First-principles data

Ca2LaRuO6 [No. 7]
functional: r²SCAN+rVV10
r2SCAN full-QHA average linear CTE at 300 K: 8.4 ppm/°C
r²SCAN fraction of the positive part of CTE(300 K) compensated by modes with γ<sub>i</sub> < 0: 0.00 %

La<sub>4</sub>Ir<sub>6</sub>O<sub>19</sub> (lanthanum iridium oxide) [No. 197]
functional: DFT-r2SCAN
stabilisation energy of non-collinear magnetic order with respect to the lowest-energy collinear order: 0.0 meV per magnetic atom
energy gain of noncollinear order at fixed geometry: 0.9 meV per magnetic atom
E(lowest coplanar or collinear) − E(noncoplanar): 0.0 meV per magnetic atom
energy gain of the lowest magnetic state found (collinear or noncollinear) over the trial's own order: 0.0 meV per magnetic atom
m<sub>net</sub> per magnetic atom (spins free to rotate): 0.33 μ_B
net magnetization after relaxing the spin orientations: 0.06 T